DFT results

Within DFT-r2SCAN, RbSc5Te8 in C2/m is found to have a direction-averaged hole mass m_h (harmonic mean) of 0.259 mₑ.

Within DFT-PBEsol, hexagonal S9 Sb2 Si3 in P63/m, No. 176 is found to have a direction-averaged hole mass m_h (harmonic mean) of 3.099 mₑ.

monoclinic indium gallium aluminum antimonide InGaAl4Sb6 in Cm, No. 8 was studied in DFT-r2SCAN, where its direction-averaged hole mass m_h (harmonic mean) equals 0.153 mₑ.

orthorhombic copper cadmium iodide Cu2CdI4 in Fmm2, No. 42 was studied in HLE16, where its direction-averaged hole mass m_h (harmonic mean) equals 1.066 mₑ.